Simulation summary

| Formula | Case | Functional | Remark | ¹⁷O C_Q [MHz] | EFG tensor asymmetry |
|---|---|---|---|---|---|
| low-density non-crystalline InGaZnO4 (mass density 5.53 g/cm³) | O atom (bonded to 2 In and 1 Ga at 1.89 to 2.16 Å), quenched structure 6, no defects | r2SCAN meta-GGA | such values missed their lab check; a learned potential made the glass | 5.00 | 0.36 |